Simulation summary

| Crystal | Symmetry | Case | Theory | WF [eV] |
|---|---|---|---|---|
| dizirconium silicide | I4/mcm | (211) face | DFT-r2SCAN | 4.00 |
| Fe7Co2 | P-3m1 | (01-12) surface | DFT-r2SCAN | 4.37 |
| Zn5V4 | I4/mmm | (301) face | DFT-r2SCAN | 4.61 |
| Pd3RaP2 | C2/m | (201) face | DFT-r2SCAN | 3.19 |
| PtTiSi | Pnma | (112) face | DFT-r2SCAN | 4.63 |
| cobalt monoboride | Pnma | (210) face, spin polarisation off | DFT-r2SCAN | 5.33 |
| Bi2Ni2Nd | P4/nmm | (110) face, spin polarisation off | DFT-r2SCAN | 3.73 |
| BeRe2 | I4/mcm | (103) face | DFT-r2SCAN | 4.64 |
| MgSc3C4 | Immm | (110) face | DFT-r2SCAN | 3.29 |
| Ni4GeB | P21/m | (101) surface, no spin | DFT-r2SCAN | 4.89 |
| Sc5O6 | C2/m | (10-1) face | DFT-r2SCAN | 1.80 |
| Tc2WSi | Fm-3m | (211) face | DFT-r2SCAN | 4.40 |
| TaCo2B2 | I4/mmm | (110) surface, no spin | DFT-r2SCAN | 4.33 |
| Fe3Yb2O7 | P63/mmc | (10-12) face | DFT-r2SCAN | 4.63 |
| AlFe3Mn | P21/c | (102) face | DFT-r2SCAN | 4.63 |
| dicobalt boride | I4/mcm | (211) face | DFT-r2SCAN | 4.95 |
| Mo2ScO6 | P42/mnm | (100) face | DFT-r2SCAN | 4.56 |
| L12 Pt3In | Pm-3m | (111) surface | DFT-r2SCAN | 4.90 |
| PtFe4 | I4/mmm | (105) face | DFT-r2SCAN | 4.83 |
| FeZn | P4/mmm | (100) surface | DFT-r2SCAN | 4.24 |
| TiGeSb | P4/nmm | (112) face | DFT-r2SCAN | 4.53 |
| GaNiHf | P-62m | (10-11) face, spin polarisation off | DFT-r2SCAN | 3.71 |
| FeGe | C2/m | (110) surface | DFT-r2SCAN | 4.77 |
| CuZr2Ge4 | Cmcm | (151) face | DFT-r2SCAN | 4.30 |
| AlPtMn | P63/mmc | (11-20) face | DFT-r2SCAN | 4.74 |
| NiTi3O | Cmcm | (130) face, spin polarisation off | DFT-r2SCAN | 3.83 |
| Os3Ta | P63/mmc | (20-21) face | DFT-r2SCAN | 4.94 |
| Ir2La6O | P21/c | (101) face | DFT-r2SCAN | 2.77 |
| Cr2V2C3 | C2/m | (101) face | DFT-r2SCAN | 4.25 |
| Sc4SbS3 | P63/mmc | (10-16) surface | DFT-r2SCAN | 3.56 |
| CuCo2Fe8 | C2/m | (20-1) face | DFT-r2SCAN | 4.46 |
| MnOs | Pm-3m | (110) surface | DFT-r2SCAN | 4.71 |